Calculated properties

Within PBEsol on HSE06 geometries, Ga on Mg's site next to Sc on Mg's site in MgO [Fm-3m] (charge -1, spin 1/2, about C2v symmetry) (remark: not a gapped ground state in this method) is found to have a N↑ − N↓ summed over all Ga atoms of 0.04 electrons, a N↑ − N↓ summed over all Mg atoms of 0.22 electrons, a N↑ − N↓ summed over all O atoms of 0.26 electrons and a N↑ − N↓ summed over all Sc atoms of 0.48 electrons.

Within PBEsol on HSE06 geometries, a Si-on-P substitution in zinc-blende gallium phosphide (charge 0, spin 1/2, about Cs symmetry) (remark: probably depends on the cell's size; sensitive to the k-mesh) is found to have a N↑ − N↓ summed over all Ga atoms of 0.20 electrons, a N↑ − N↓ summed over all P atoms of 0.68 electrons and a N↑ − N↓ summed over all Si atoms of 0.13 electrons.